DFT results

formula; symmetry; system; method; result; measured
Cu₂ZnSiTe₄; Fmm2; -; r2SCAN meta-GGA; "cell length a 8.456 angstrom; unit-cell edge length b 8.459 angstrom; unit cell dimension c 11.90 angstrom; density 5.706 g/cc; mean nearest-neighbour distance 2.570 angstrom"; Cu2ZnSiTe4 (tetragonal): density = 5.795 g/cm³ (from X-ray cell)
OsO₂F₄; P6₁; (0001) biaxial strain, ε = +0.5%; r²SCAN+D3(BJ); "cell length a 4.925 angstrom; unit cell dimension c 27.11 angstrom; density 5.219 g/cc; mean nearest-neighbour distance 1.792 angstrom; shortest Os nearest-neighbour distance 1.680 angstrom; largest Os–ligand distance in the first coordination shell 1.910 angstrom"; -
ordered Ta₀.₅Nb₀.₅As; Imm2; -; r2SCAN meta-GGA; "cell length a 3.441 angstrom; unit-cell edge length b 3.458 angstrom; unit cell dimension c 11.75 angstrom; density 10.06 g/cc; mean nearest-neighbour distance 2.617 angstrom; shortest As nearest-neighbour distance 2.616 angstrom"; -
La4Cu4As3P; Imm2; at 3 GPa; r2SCAN meta-GGA; "cell length a 4.082 angstrom; unit-cell edge length b 17.00 angstrom; unit cell dimension c 7.080 angstrom; density 7.204 g/cc; mean nearest-neighbour distance 2.602 angstrom; shortest P nearest-neighbour distance 2.291 angstrom"; -
RuIrCo; Pmm2; -; r2SCAN meta-GGA; "cell length a 2.675 angstrom; unit-cell edge length b 3.690 angstrom; unit cell dimension c 7.945 angstrom; density 14.92 g/cc; mean nearest-neighbour distance 2.598 angstrom"; -
C₁₄H₁₂N₂Se₄; P-1; external pressure of 2 GPa; HSE06+D3; "cell length a 4.380 angstrom; unit-cell edge length b 8.901 angstrom; unit cell dimension c 9.149 angstrom; density 2.514 g/cc; mean nearest-neighbour distance 1.212 angstrom; average first-shell bond length around the Se site 1.827 angstrom"; -
Hf₃IrHg₂Al₃; P-62m; external pressure of 12 GPa; r2SCAN meta-GGA; "cell length a 6.616 angstrom; unit cell dimension c 4.062 angstrom; density 13.05 g/cc; mean nearest-neighbour distance 2.608 angstrom; mean bond length between the Hg site and its 9 nearest neighbours 2.768 angstrom"; -
MgHg₂Zn₃S₆; Pmm2; external pressure of 2 GPa; HSE06 hybrid DFT; "cell length a 3.927 angstrom; unit-cell edge length b 3.931 angstrom; unit cell dimension c 16.84 angstrom; density 5.201 g/cc; mean nearest-neighbour distance 2.385 angstrom; mean bond length between the S site and its 4 nearest neighbours 2.417 angstrom"; -
C₈H₂Cl₄O₄; C2/m; external pressure of 4.5 GPa; HSE06+D3; "cell length a 7.857 angstrom; unit-cell edge length b 10.75 angstrom; unit cell dimension c 5.120 angstrom; density 2.334 g/cc; mean nearest-neighbour distance 1.333 angstrom"; -
InYAl2N4; P3m1; -; DFT (PBEsol); "cell length a 3.370 angstrom; unit cell dimension c 10.93 angstrom; density 4.846 g/cc; mean nearest-neighbour distance 1.984 angstrom; shortest Y nearest-neighbour distance 2.135 angstrom; largest Y–ligand distance in the first coordination shell 2.279 angstrom"; -
Sn₂Mo₂S₃Se₅; P3m1; -; r²SCAN+rVV10; "cell length a 3.572 angstrom; unit cell dimension c 24.20 angstrom; density 5.713 g/cc; mean nearest-neighbour distance 2.562 angstrom"; -
UNi₂Ge₂; I4/mmm; -; DFT (PBEsol); "cell length a 4.007 angstrom; unit cell dimension c 9.588 angstrom; density 10.80 g/cc; mean nearest-neighbour distance 2.477 angstrom; shortest Ge nearest-neighbour distance 2.325 angstrom; largest Ge–ligand distance in the first coordination shell 2.433 angstrom"; a = 4.095, c = 9.478 Å (ThCr2Si2 type)